1. hexagonal zirconium carbide (ZrC) (#194): r²SCAN formation energy -0.87 eV per atom [expt.: ZrC (Fm-3m): formation enthalpy = -48.5 kcal/mol, or -1.05 eV/atom (298 K)]
2. InGa3As2Sb2 (Amm2): PET-OMat-S (machine-learned potential) formation energy -0.18 eV per atom
3. ZrGeO4 (Cmmm): MS2 (remark: doubtful: it includes the strain energy of another functional's geometry) formation energy -2.63 eV per atom
4. tetragonal gadolinium nickel silicide (GdNi2Si3) (#139): PBE+U formation energy -0.67 eV per atom